## Cl [Cmce], pressure: 6 GPa
HLE16 results
theoretical min. direct gap: 2.875 eV